Computed values

We ran rev-vdW-DF2 on the band of the bend of OH bonded to Si (mixed with the Si-O stretch of OH bonded to Si; motion of the slab's own bonds; one mode per cell) at the reacting site before the step O-H* + BCl3 → O-BCl2* + HCl on α-cristobalite SiO2(101) with 4.9 single silanols per nm² (1.6 nm² cell) (remark: not checked against measurements) and found that its integrated IR absorption intensity per cell, polarised along the surface normal is 11 km/mol.

When the band of the rock of CH3 bonded to N (mixed with the antisymmetric N-C stretch of CH3 bonded to N; the 2nd highest in wavenumber of 3 such; 6 modes per cell) at the reacting site after the step Ti(NMe2)4 → Ti(NMe2)3* + NMe2* on clean Ir(111) surface (slab model with a cell area of 1.0 nm²) is calculated with PBEsol (remark: not checked against measurements; the product may have lower forms), the integrated IR absorption intensity per cell, polarised along the surface normal is 1.0 km/mol.

When the band of the Si-N stretch of NH2 bonded to Si (2 modes per cell) at the reacting site after the step N-H* + Si(nPr)Cl3 → N-Si(nPr)Cl2* + HCl on β-Si3N4(0001) covered with NH2 (6.0 nm⁻²) and NH (6.0 nm⁻²) (slab model with a cell area of 1.5 nm²) is calculated with rev-vdW-DF2 (remark: not checked against measurements; the product may have lower forms), the integrated IR absorption intensity per cell, polarised along the surface normal is 27 km/mol.

When the band of the bend of OH bonded to Ga (mixed with the bend of OH bonded to two Zn; the higher in wavenumber of 2 such; one mode per cell) at the reacting site before the step O-H* + O-AlMe2* → (O)2AlMe* + CH4 (earlier: AlMe3 monomer binds at O-H and loses Me as CH4) on a-InGaZnO4 (6.9 OH/nm²) (slab model with a cell area of 1.2 nm²) is calculated with PBEsol (remark: not checked against measurements; one small patch, and a learned potential made the glass; rough, from few k-points), the integrated IR absorption intensity per cell, summed over both in-plane polarisations is 300 km/mol.

We ran PBEsol on the band of the antisymmetric Al-O stretch of OH bonded to two Al (mixed with the bend of OH bonded to two Al; one mode per cell) at the reacting site before the step O-H* + (O)2HfCl2* → (O)3HfCl* + HCl (earlier: HfCl4 binds at O-H and loses Cl as HCl, then the grafted group loses Cl as HCl to another O-H) on hydroxylated α-Al2O3(0001), with 15.3 bridging OH per nm² (1.4 nm² cell) (remark: not checked against measurements; less sure, as it couples to atoms that were held) and found that its integrated IR absorption intensity per cell, polarised along the surface normal is 5.2 km/mol.

We ran rev-vdW-DF2 on the band of the Si-O stretch of OH bonded to Si (mixed with the bend of OH bonded to Si; motion of the slab's own bonds; the higher in wavenumber of 2 such; one mode per cell) at the reacting site after the step H2O(g) → OH* + H* (at the two atoms of one dimer (bare Si and bare Ge)) on otherwise H-passivated Si(001)-(2×1) surface (slab model with a cell area of 2.4 nm²) (remark: not checked against measurements; the product may have lower forms) and found that its integrated IR absorption intensity per cell, polarised along the surface normal is 3.0 km/mol.

We ran PBEsol on the band of the W-O stretch of O bonded to Ru and W (one mode per cell) at the reacting site after the step WF6 → WF5* + F* on Ru(0001) surface with a (2×2) overlayer of O in hcp hollows at 0.25 ML coverage (slab model with a cell area of 1.0 nm²) (remark: not checked against measurements; the product may have lower forms) and found that its integrated IR absorption intensity per cell, polarised along the surface normal is 22 km/mol.

We ran r2SCAN+rVV10 on the band of the Mo-O stretch of O bonded to Mo (one mode per cell) at the reacting site after the step N-H* + MoO2Cl2 → N-MoO2Cl* + HCl on aminated m-HfO2(001) (bridging NH2: 3.8 nm⁻², bridging OH: 3.8 nm⁻²) (slab model with a cell area of 1.1 nm²) (remark: not checked against measurements; the product may have lower forms) and found that its integrated IR absorption intensity per cell, polarised along the surface normal is 77 km/mol.